Calculated properties

a free-standing (112) film of 8 cation layers cut from tetragonal (P42/nmc) ZrO2, indexed on a 3.6 × 3.6 × 5.2 Å cell, with 2 H2O taken up on each face per 37 Å² cell; r²SCAN+rVV10 (remark: not checked against measurements; it may have no barrier to the lower form; only metastable); mean nearest-neighbor cation–anion distance in cation layer 1 from the surface (two-face average): 2.112 Å; mean nearest-neighbor cation–anion distance in cation layer 2 from the surface (two-face average): 2.137 Å; mean nearest-neighbor cation–anion distance in cation layer 3 from the surface (two-face average): 2.159 Å; mean nearest-neighbor cation–anion distance in cation layer 4 from the surface (two-face average): 2.147 Å
a free-standing (001) film of 6 cation layers cut from monoclinic (P21/c) Hf0.5Zr0.5O2, Hf and Zr in alternate planes, at +1.5% biaxial strain, bare; r²SCAN+rVV10 (remark: not checked against measurements); mean metal–ligand bond distance ⟨d⟩ in metal layer 1 numbered from the termination with the higher vacuum level: 2.067 Å; mean metal–ligand bond distance ⟨d⟩ in metal layer 2 numbered from the termination with the higher vacuum level: 2.133 Å; mean metal–ligand bond distance ⟨d⟩ in metal layer 3 numbered from the termination with the higher vacuum level: 2.141 Å; mean metal–ligand bond distance ⟨d⟩ in metal layer 4 numbered from the termination with the higher vacuum level: 2.141 Å; mean metal–ligand bond distance ⟨d⟩ in metal layer 5 numbered from the termination with the higher vacuum level: 2.130 Å; mean metal–ligand bond distance ⟨d⟩ in metal layer 6 numbered from the termination with the higher vacuum level: 2.067 Å
a free-standing (112) film of 10 cation layers cut from tetragonal (P42/nmc) HfO2, indexed on a 3.6 × 3.6 × 5.2 Å cell, bare; r²SCAN+rVV10 (remark: not checked against measurements; the film left that phase as it relaxed, and what it became depends on the search); mean nearest-neighbor cation–anion distance in cation layer 1 from the surface (two-face average): 2.060 Å; mean nearest-neighbor cation–anion distance in cation layer 2 from the surface (two-face average): 2.124 Å; mean nearest-neighbor cation–anion distance in cation layer 3 from the surface (two-face average): 2.125 Å; mean nearest-neighbor cation–anion distance in cation layer 4 from the surface (two-face average): 2.130 Å; mean nearest-neighbor cation–anion distance in cation layer 5 from the surface (two-face average): 2.129 Å